With HSE06 hybrid DFT, we obtain for the zirconium molybdenum carbide Zr2Mo2C3 in P-1 a density of states within about 0.4 eV of the Fermi level of 0.362 states/eV per atom.
With DFT (PBEsol), we obtain for Cd substituting for Cu in theta-Al2Cu in I4/mcm (12.5% Cd) a density of states within about 0.4 eV of the Fermi level of 0.330 states/eV per atom.
Calculations on tin on the gallium site (SnGa) (14-fold site) in Sc-Ru-Ga compound ScRuGa3 in Pm-3m (1/18 substitution) with HSE06 hybrid DFT yield a density of states within about 0.4 eV of the Fermi level of 0.263 states/eV per atom.
With rMS-RPBEl, we obtain for chromium on the vanadium site (Cr(V)) (6-fold site) in vanadium molybdenum boride V3Mo3B4 in C2 (1/9 substitution) a density of states within about 0.4 eV of the Fermi level of 0.453 states/eV per atom.
Calculations on tantalum on the titanium site (TaTi) (8-fold site) in Ti-W-Ru compound Ti4WRu3 in P4/mmm (1/16 substitution) with r2SCAN meta-GGA yield a density of states within about 0.4 eV of the Fermi level of 0.502 states/eV per atom.
With DFT-LDA, we obtain for a neutral yttrium-on-aluminum antisite (YAl) (14-fold site) in La-Y-Al compound LaY4Al5 in P4/mmm (40 atoms per supercell) a density of states within about 0.4 eV of the Fermi level of 0.628 states/eV per atom.
With DFT (PBEsol), we obtain for Hf2TaS4Se2 in P3m1 a density of states within about 0.4 eV of the Fermi level of 0.271 states/eV per atom.
Calculations on germanium on the tin site (GeSn) (site 2 of 2) in tin silicide SnSi3 in P3m1 (1/8 substitution) with r2SCAN+SOC yield a density of states within about 0.4 eV of the Fermi level of 0.066 states/eV per atom.
With HSE06 hybrid DFT, we obtain for the magnesium nickel oxide MgNi2O4 in Cmcm a density of states within about 0.4 eV of the Fermi level of 0.042 states/eV per atom, a spin polarisation near the Fermi level of 100 % and a largest spin moment on one atom of 0.961 μB.
Calculations on the niobium boride Nb3B4 in C2/m with r2SCAN+D3(BJ)-ATM yield a density of states within about 0.4 eV of the Fermi level of 0.285 states/eV per atom.
With r2SCAN meta-GGA, we obtain for Hf substituting for V (next to 4 Ti and 4 V) in TiV2Ir in F-43m (1 in 16) a density of states within about 0.4 eV of the Fermi level of 0.845 states/eV per atom.
With HSE06+D3(BJ), we obtain for Cl substituting for S (site 1 of 3) in PdNb2S6 in C2/m (1 in 18) a density of states within about 0.4 eV of the Fermi level of 0.115 states/eV per atom.
With r2SCAN meta-GGA, we obtain for magnesium on the iron site (MgFe) in FeB (iron monoboride) in Cmcm (1/12 substitution) a density of states within about 0.4 eV of the Fermi level of 0.463 states/eV per atom, a spin polarisation near the Fermi level of -41.39 %, a net spin moment of the cell of 20.43 μB and a largest spin moment on one atom of 2.196 μB.
Calculations on the neptunium gold silicide NpAu2Si2 in I4/mmm with HSE06 hybrid DFT yield a density of states within about 0.4 eV of the Fermi level of 0.203 states/eV per atom, a spin polarisation near the Fermi level of 3.17 % and a largest spin moment on one atom of 3.792 μB.
Calculations on the hafnium vanadium aluminum carbide HfV3Al2C2 in P3m1 with DFT (PBEsol) yield a density of states within about 0.4 eV of the Fermi level of 0.520 states/eV per atom.
Calculations on Mn3SnN in Pm-3m with r2SCAN meta-GGA yield a density of states within about 0.4 eV of the Fermi level of 0.699 states/eV per atom, a spin polarisation near the Fermi level of -57.66 % and a largest spin moment on one atom of 3.316 μB. In the lab, Mn3SnN (T1 tetragonal (c/a > 1)) shows an ordered moment of 3.5 μB (for Mn, Mn(III) site, approximate, preliminary data, neutron diffraction).